Computed values

Task: estimate the DFT (PBEsol) result for TiV2NbO8 in Cmm2 (-1% uniaxial strain along [001]).
Answer: longest distance from Ti to its first shell of neighbours 1.999 Å and mean transverse strain 0.293 %

Task: estimate the DFT (PBEsol) result for TiW in Cmmm (-1% biaxial strain in the (001) plane).
Answer: longest distance from Ti to its first shell of neighbours 2.724 Å and strain normal to the (001) plane 1.205 %

Task: estimate the DFT (PBEsol) result for Hf<sub>3</sub>Ti<sub>2</sub>NbN<sub>6</sub> in Amm2 (+1.5% uniaxial strain along [100]).
Answer: longest distance from Ti to its first shell of neighbours 2.241 Å and mean transverse strain -0.230 %

Task: estimate the DFT (PBEsol) result for ordered GeZr<sub>0.5</sub>Ti<sub>0.5</sub>O<sub>3</sub> in Pmm2 (at 6 GPa).
Answer: longest distance from Ti to its first shell of neighbours 1.717 Å and change in volume -5.580 %

Q: What does DFT (PBE) give for TiO2 in Pnma (-1.5% biaxial strain in the (001) plane)?
A: The longest distance from Ti to its first shell of neighbours is 2.009 Å and the strain normal to the (001) plane is 1.813 %.

Q: What does DFT (PBEsol) give for ordered Ba<sub>0.5</sub>Sr<sub>0.5</sub>TiO<sub>3</sub> in Pm (+1.6% biaxial strain in the (100) plane)?
A: The longest distance from Ti to its first shell of neighbours is 2.250 Å and the strain normal to the (100) plane is -1.583 %.

Q: What does DFT (PBE) give for ordered Hf<sub>0.75</sub>Ti<sub>0.25</sub>O<sub>2</sub> in P2/m (+0.5% biaxial strain in the (100) plane)?
A: The longest distance from Ti to its first shell of neighbours is 2.035 Å and the strain normal to the (100) plane is -0.607 %.

Q: What does DFT (PBE) give for BaPbTi<sub>2</sub>O<sub>6</sub> in Pmm2 (+3% biaxial strain in the (100) plane)?
A: The longest distance from Ti to its first shell of neighbours is 2.082 Å and the strain normal to the (100) plane is -2.053 %.

Task: estimate the DFT (PBE) result for HfZrTi2O8 in C222.
Answer: longest distance from Ti to its first shell of neighbours 1.995 Å

Task: estimate the DFT (PBE) result for ordered Ba<sub>0.5</sub>Sr<sub>0.5</sub>Hf<sub>0.5</sub>Ti<sub>0.5</sub>O<sub>3</sub> in Pmmm (+1.5% uniaxial strain along [001]).
Answer: longest distance from Ti to its first shell of neighbours 2.048 Å and mean transverse strain -0.353 %

Task: estimate the DFT (PBE) result for ZrTiNb2N4 in C2/m (+1% uniaxial strain along [100]).
Answer: longest distance from Ti to its first shell of neighbours 2.228 Å and mean transverse strain -0.305 %

Q: What does DFT (PBEsol) give for ZrTiNbN<sub>3</sub> in Imm2 (-2.4% biaxial strain in the (001) plane)?
A: The longest distance from Ti to its first shell of neighbours is 2.171 Å and the strain normal to the (001) plane is 1.946 %.

Task: estimate the r2SCAN meta-GGA result for ordered Hf<sub>0.25</sub>Zr<sub>0.25</sub>Ti<sub>0.5</sub>Si<sub>2</sub> in Amm2.
Answer: longest distance from Ti to its first shell of neighbours 2.784 Å

Q: What does DFT (PBE) give for HfTi<sub>2</sub>VS<sub>8</sub> in Pmmm (+2% biaxial strain in the (100) plane)?
A: The longest distance from Ti to its first shell of neighbours is 2.660 Å and the strain normal to the (100) plane is -1.794 %.

Task: estimate the r2SCAN meta-GGA result for Ti2CuAl3 in Cm (+0.75% biaxial strain in the (010) plane).
Answer: longest distance from Ti to its first shell of neighbours 2.988 Å and strain normal to the (010) plane -0.762 %

Task: estimate the r2SCAN meta-GGA result for Pb<sub>3</sub>HfTi<sub>2</sub>O<sub>9</sub> in Cmmm.
Answer: longest distance from Ti to its first shell of neighbours 2.013 Å

Task: estimate the DFT (PBE) result for ordered Zr<sub>0.5</sub>Ti<sub>0.5</sub>O<sub>2</sub> in C2/m (-0.5% biaxial strain in the (001) plane).
Answer: longest distance from Ti to its first shell of neighbours 2.005 Å and strain normal to the (001) plane 0.501 %

Task: estimate the DFT (PBE) result for KLaTi<sub>2</sub>O<sub>6</sub> in Pmm2 (+1.2% uniaxial strain along [001]).
Answer: longest distance from Ti to its first shell of neighbours 2.228 Å and mean transverse strain -0.216 %

Task: estimate the DFT (PBEsol) result for La<sub>2</sub>ZrTiO<sub>7</sub> in Cmc2<sub>1</sub> (+1% uniaxial strain along [100]).
Answer: longest distance from Ti to its first shell of neighbours 2.075 Å and mean transverse strain -0.246 %

Task: estimate the DFT (PBEsol) result for ordered Hf<sub>0.5</sub>Ti<sub>0.5</sub>O<sub>2</sub> in C2/m (-0.8% biaxial strain in the (001) plane).
Answer: longest distance from Ti to its first shell of neighbours 1.982 Å and strain normal to the (001) plane 0.800 %

Task: estimate the DFT (PBE) result for ordered Zr<sub>0.5</sub>Ti<sub>0.5</sub>Ge<sub>0.5</sub>Si<sub>1.5</sub> in C2 (-1% biaxial strain in the (001) plane).
Answer: longest distance from Ti to its first shell of neighbours 3.329 Å and strain normal to the (001) plane 0.315 %

Q: What does DFT (PBE) give for orthorhombic Ti<sub>3</sub>Sn (-1% biaxial strain in the (010) plane)?
A: The longest distance from Ti to its first shell of neighbours is 3.084 Å and the strain normal to the (010) plane is 0.945 %.

Task: estimate the DFT (PBEsol) result for ZrTi<sub>2</sub>N<sub>3</sub> in P2/m (+2.4% uniaxial strain along [010]).
Answer: longest distance from Ti to its first shell of neighbours 2.217 Å and mean transverse strain -0.612 %

Q: What does r2SCAN meta-GGA give for TiTaMo<sub>4</sub> in P2/m (+1.5% biaxial strain in the (001) plane)?
A: The longest distance from Ti to its first shell of neighbours is 3.178 Å and the strain normal to the (001) plane is -1.439 %.

Task: estimate the DFT (PBEsol) result for WTiO4 in Cmmm (at 2.5 GPa).
Answer: longest distance from Ti to its first shell of neighbours 1.984 Å and change in volume -0.951 %

Q: What does DFT (PBEsol) give for Ti<sub>3</sub>Co<sub>2</sub>NiSi<sub>3</sub> in Amm2?
A: The longest distance from Ti to its first shell of neighbours is 3.104 Å.

Q: What does r2SCAN meta-GGA give for Ti2GeSi3 in C222 (+0.75% uniaxial strain along [001])?
A: The longest distance from Ti to its first shell of neighbours is 2.812 Å and the mean transverse strain is -0.125 %.

Q: What does r2SCAN meta-GGA give for Ti<sub>3</sub>Mo<sub>5</sub>N<sub>8</sub> in Pmm2 (-1.5% uniaxial strain along [001])?
A: The longest distance from Ti to its first shell of neighbours is 2.200 Å and the mean transverse strain is 0.344 %.

Task: estimate the DFT (PBEsol) result for Pb3Ti2SnO9 in Pm (+2% biaxial strain in the (001) plane).
Answer: longest distance from Ti to its first shell of neighbours 2.266 Å and strain normal to the (001) plane -1.423 %

Q: What does DFT (PBEsol) give for BaTi<sub>2</sub>O<sub>5</sub> in C2 (-3.6% biaxial strain in the (100) plane)?
A: The longest distance from Ti to its first shell of neighbours is 2.139 Å and the strain normal to the (100) plane is 2.764 %.

Q: What does DFT (PBE) give for Ti3W9Al4 in C2 (+1.6% biaxial strain in the (001) plane)?
A: The longest distance from Ti to its first shell of neighbours is 3.204 Å and the strain normal to the (001) plane is -0.831 %.

Q: What does DFT (PBEsol) give for Ti<sub>2</sub>W<sub>2</sub>Cu in Cm (-1% uniaxial strain along [010])?
A: The longest distance from Ti to its first shell of neighbours is 3.202 Å and the mean transverse strain is 0.436 %.